vanadium tungsten oxide (VW₆O₁₂) (R3̄); r2SCANh; calculated lowest direct bandgap 0.92 eV; calculated band gap in the presence of spin-orbit coupling 0.91 eV; ρ_calc 9.97 g/cm³
V₇SbO₂₀ (P1); r2SCAN+rVV10; frequency of the lowest-lying optical mode 46 cm-1
TiNbRu2 (Pm-3m), (321) surface; r2SCAN; E_surf 2.51 J/m^2
half-Heusler LiInSi (210); r2SCAN+rVV10 (remark: perhaps lowered by a distortion); E_surf 0.70 J/m^2
Cu-Al compound CuAl₂ (P4/mmm); phonons alone in r2SCAN, at 300 K; electron MFP at 300 K (r²SCAN, incl. SOC correction if any) 20.4 nm; phonon contribution to the electrical resistivity at 300 K 5.89 μΩ cm [measured: CuAl2 (I4/mcm): resistivity 6 μΩ cm]
copper scandium sulfide (CuScS₂) (Pnma), (100) surface plane; r2SCAN; E_surf 0.56 J/m^2
hafnium nickel gallium antimonide (Hf₂Ni₂GaSb) (I4̄2d); r2SCAN; ρ_calc 10.43 g/cm³; ΔE vs. competing phases -65 meV per atom; E_coh 5.29 eV/atom
magnesium cadmium arsenide (MgCd₅As₄) (I4₁/a); r2SCAN+rVV10; net spin moment 0.00 μB/atom
delafossite CuFeO₂; HSE06, on the structure from r2SCAN+U; ε_∞ 6.23
LaYSbS (R3m); r2SCAN; ρ_calc 5.72 g/cm³; ΔE vs. competing phases 61 meV per atom; E_coh 5.24 eV/atom; density of states at the Fermi energy 0.43 per eV per atom
YInTeSe (R3m), temperature: 300, bands: hse06, carriers: electrons, doping: 19; phonons at Γ and the response to a field (r2SCAN+rVV10); low-frequency dielectric constant used as input to AMSET 25.8; effective polar phonon frequency in energy units 18 meV
double perovskite Ba₂ScSbO₆ (311); r2SCAN; E_surf 1.40 J/m^2
Rh7Ag2In8 (I4/mmm); PBEsol; E_form -0.35 eV/atom
MnTiO4 (I41md); r2SCAN+U; E_form -2.55 eV/atom
Sb₃AsO₆ (R3̄m); r2SCAN+rVV10; ρ_calc 5.31 g/cm³; ΔE vs. competing phases 9 meV per atom; E_coh 4.26 eV/atom
ruthenium tin antimonide (Ru₃Sn₄Sb₃) (Im3̄m); r2SCAN+rVV10; calculated energy gap 0.00 eV